a-InGaZnO (In:Ga:Zn = 2:2:1), H atom (neighbours Zn at 1.61 Å (which has 3 O), In at 2.11 Å (5 O); nearest O at 2.42 and 2.65 Å) at interstitial H (charge -1; as H on metal; nearest metals Zn at 1.6 Å, In at 2.1 Å, Ga at 2.7 Å, In at 2.8 Å and In at 3.3 Å); r²SCAN (remark: such values missed their lab check, which had only other elements; a learned potential made the glass; usually not the lowest form at this charge; includes a lasting rearrangement of the glass); electric quadrupole coupling constant C_Q of the ²H nucleus 0.059 MHz; η$_Q$ 0.29
am-InGaZnO$_4$, H atom (of a hydroxyl; nearest O at 0.974 and 2.27 Å; its O has In at 2.23 Å (which has 5 O), In at 2.28 Å (6 O), In at 2.52 Å (6 O)) at interstitial H (charge +1; as a hydroxyl; nearest metals In at 2.4 Å, In at 2.6 Å, Ga at 2.9 Å, In at 3.0 Å and Ga at 3.1 Å); LAK on r²SCAN geometries (remark: such values missed their lab check, which had only other elements; a learned potential made the glass); electric quadrupole coupling constant C_Q of the ²H nucleus 0.276 MHz; η$_Q$ 0.08
a-InGaZnO (In:Ga:Zn = 1:3:2), H atom (neighbours Zn at 1.63 Å (which has 3 O), Ga at 1.80 Å (4 O); nearest O at 2.51 and 2.52 Å) at interstitial H (charge -1; as H on metal; nearest metals Zn at 1.6 Å, Ga at 1.8 Å, Zn at 2.8 Å, Zn at 2.9 Å and Ga at 2.9 Å); LAK on r²SCAN geometries (remark: such values missed their lab check, which had only other elements; a learned potential made the glass; usually not the lowest form at this charge); electric quadrupole coupling constant C_Q of the ²H nucleus 0.068 MHz; η$_Q$ 0.32
amorphous In-Ga-Zn oxide (In:Ga:Zn = 1:1:4), H atom (of a hydroxyl; nearest O at 0.974 and 2.07 Å; its O has Zn at 2.01 Å (which has 4 O), Zn at 2.09 Å (5 O), In at 2.21 Å (6 O)) at interstitial H (charge +1; as a hydroxyl; nearest metals Zn at 2.3 Å, Zn at 2.5 Å, Zn at 2.5 Å, In at 2.6 Å and Ga at 2.7 Å); LAK on r²SCAN geometries (remark: such values missed their lab check, which had only other elements; a learned potential made the glass); electric quadrupole coupling constant C_Q of the ²H nucleus 0.270 MHz; η$_Q$ 0.02
a-InGaZnO (In:Ga:Zn = 4:1:1), H atom (of a hydroxyl; nearest O at 0.974 and 1.88 Å; its O has In at 2.06 Å (which has 5 O), In at 2.12 Å (6 O)) at interstitial H (charge -1; as a hydroxyl; nearest metals Zn at 2.2 Å, In at 2.4 Å, In at 2.6 Å, Ga at 2.7 Å and Zn at 3.2 Å); LAK on r²SCAN geometries (remark: such values missed their lab check, which had only other elements; a learned potential made the glass; the structure isn't a minimum in HSE06; metals trap two of the electrons, and in HSE06 such forms are almost never as stable as charge +1; includes a lasting rearrangement of the glass); electric quadrupole coupling constant C_Q of the ²H nucleus 0.261 MHz; η$_Q$ 0.09
amorphous indium gallium oxide with an atomic In:Ga ratio of 3:1, H atom (of a hydroxyl; nearest O at 0.989 and 1.84 Å; its O has In at 2.23 Å (which has 6 O), In at 2.25 Å (6 O), In at 2.36 Å (6 O)) at interstitial H (charge +1; as a hydroxyl; nearest metals In at 2.6 Å, In at 2.7 Å, In at 2.8 Å, In at 2.9 Å and In at 3.0 Å); r²SCAN (remark: such values missed their lab check, which had only other elements; a learned potential made the glass; includes a lasting rearrangement of the glass); electric quadrupole coupling constant C_Q of the ²H nucleus 0.222 MHz; η$_Q$ 0.03
amorphous indium gallium oxide with an atomic In:Ga ratio of 1:5, H atom (neighbours Ga at 1.53 Å (which has 3 O); nearest O at 2.38 and 2.65 Å) at interstitial H (charge -1; as H on metal; nearest metals Ga at 1.5 Å, Ga at 2.8 Å, Ga at 3.1 Å, Ga at 3.3 Å and In at 3.4 Å); r²SCAN (remark: such values missed their lab check, which had only other elements; a learned potential made the glass; usually not the lowest form at this charge); electric quadrupole coupling constant C_Q of the ²H nucleus 0.082 MHz; η$_Q$ 0.04
am-Ga$_2$O$_3$, H atom (neighbours Ga at 1.62 Å (which has 4 O), Ga at 2.04 Å (4 O), Ga at 2.18 Å (4 O); nearest O at 2.44 and 2.45 Å) at an O vacancy holding one H (charge +1; as H on metal; the missing O was bonded to 3 Ga; nearest metals Ga at 1.7 Å, Ga at 2.0 Å, Ga at 2.0 Å, Ga at 2.9 Å and Ga at 3.1 Å); r²SCAN (remark: such values missed their lab check, which had only other elements; a learned potential made the glass); electric quadrupole coupling constant C_Q of the ²H nucleus 0.068 MHz; η$_Q$ 0.34
a-InGaZnO (In:Ga:Zn = 1:1:2), H atom (neighbours In at 1.82 Å (which has 4 O), In at 1.87 Å (5 O), Zn at 2.20 Å (4 O); nearest O at 2.36 and 2.46 Å) at interstitial H (charge -1; as H on metal; nearest metals In at 1.8 Å, In at 1.9 Å, Zn at 2.2 Å, Zn at 2.9 Å and Zn at 3.2 Å); r²SCAN (remark: such values missed their lab check, which had only other elements; a learned potential made the glass; usually not the lowest form at this charge; includes a lasting rearrangement of the glass); electric quadrupole coupling constant C_Q of the ²H nucleus 0.070 MHz; η$_Q$ 0.35
amorphous In-Ga-Zn oxide (In:Ga:Zn = 1:3:6), H atom (of a hydroxyl; nearest O at 0.970 and 2.22 Å; its O has Zn at 1.97 Å (which has 4 O), In at 2.15 Å (5 O)) at interstitial H (charge +1; as a hydroxyl; nearest metals Zn at 2.5 Å, In at 2.5 Å, Zn at 2.8 Å, In at 2.8 Å and Zn at 2.8 Å); r²SCAN (remark: such values missed their lab check, which had only other elements; a learned potential made the glass); electric quadrupole coupling constant C_Q of the ²H nucleus 0.283 MHz; η$_Q$ 0.08
a-InGaZnO (In:Ga:Zn = 2:1:2), H atom (neighbours Zn at 1.70 Å (which has 3 O), In at 1.81 Å (5 O), In at 2.44 Å (5 O); nearest O at 2.39 and 2.44 Å) at interstitial H (charge -1; as H on metal; nearest metals Zn at 1.7 Å, In at 1.8 Å, In at 2.4 Å, In at 3.1 Å and Zn at 3.6 Å); HSE06 on r²SCAN geometries (remark: such values missed their lab check, which had only other elements; a learned potential made the glass; usually not the lowest form at this charge); electric quadrupole coupling constant C_Q of the ²H nucleus 0.063 MHz; η$_Q$ 0.50
a-InGaZnO (In:Ga:Zn = 4:2:3), H atom (neighbours Zn at 1.70 Å (which has 4 O), Zn at 1.71 Å (3 O); nearest O at 2.77 and 2.99 Å) at an O vacancy holding one H (charge +1; as H on metal; the missing O was bonded to 1 In, 1 Ga and 2 Zn; nearest metals Zn at 1.9 Å, Zn at 2.0 Å, Ga at 2.9 Å, Ga at 3.0 Å and In at 3.7 Å); HSE06 on r²SCAN geometries (remark: such values missed their lab check, which had only other elements; a learned potential made the glass; includes a lasting rearrangement of the glass); electric quadrupole coupling constant C_Q of the ²H nucleus -0.041 MHz; η$_Q$ 0.73
a-InGaZnO (In:Ga:Zn = 3:1:1), H atom (of a hydroxyl; nearest O at 0.980 and 1.94 Å; its O has In at 2.16 Å (which has 5 O), In at 2.27 Å (6 O)) at interstitial H (charge -1; as a hydroxyl; nearest metals In at 2.7 Å, In at 2.7 Å, In at 2.9 Å, In at 3.0 Å and Ga at 3.0 Å); LAK on r²SCAN geometries (remark: such values missed their lab check, which had only other elements; a learned potential made the glass; metals trap two of the electrons, and in HSE06 such forms are almost never as stable as charge +1); electric quadrupole coupling constant C_Q of the ²H nucleus 0.250 MHz; η$_Q$ 0.01
a-InGaZnO (In:Ga:Zn = 3:2:1), H atom (neighbours In at 1.73 Å (which has 4 O), In at 2.40 Å (6 O); nearest O at 2.47 and 2.50 Å) at an O vacancy holding two H (charge 0; as two H on metals; the missing O was bonded to 2 In and 1 Zn; nearest metals In at 2.0 Å, Zn at 2.3 Å, In at 2.4 Å, Ga at 2.8 Å and Ga at 3.4 Å); HSE06 on r²SCAN geometries (remark: such values missed their lab check, which had only other elements; a learned potential made the glass); electric quadrupole coupling constant C_Q of the ²H nucleus 0.057 MHz; η$_Q$ 0.10
amorphous gallium zinc oxide with an atomic Ga:Zn ratio of 1:2, H atom (neighbours Zn at 1.71 Å (which has 3 O), Zn at 1.72 Å (3 O); nearest O at 2.76 and 2.77 Å) at interstitial H (charge -1; as H on metal; nearest metals Zn at 1.7 Å, Zn at 1.7 Å, Zn at 2.8 Å, Ga at 2.8 Å and Zn at 3.1 Å); HSE06 on r²SCAN geometries (remark: such values missed their lab check, which had only other elements; a learned potential made the glass; usually not the lowest form at this charge); electric quadrupole coupling constant C_Q of the ²H nucleus 0.059 MHz; η$_Q$ 0.29
amorphous In-Ga-Zn oxide (In:Ga:Zn = 2:1:1), H atom (of a hydroxyl; nearest O at 0.975 and 2.05 Å; its O has Ga at 1.92 Å (which has 5 O), Zn at 2.03 Å (5 O), In at 2.35 Å (4 O)) at interstitial H (charge -1; as a hydroxyl; nearest metals Ga at 2.4 Å, Zn at 2.6 Å, Ga at 2.6 Å, Ga at 2.6 Å and In at 2.9 Å); LAK on r²SCAN geometries (remark: such values missed their lab check, which had only other elements; a learned potential made the glass; the structure isn't a minimum in HSE06; metals trap two of the electrons, and in HSE06 such forms are almost never as stable as charge +1; includes a lasting rearrangement of the glass); electric quadrupole coupling constant C_Q of the ²H nucleus 0.264 MHz; η$_Q$ 0.05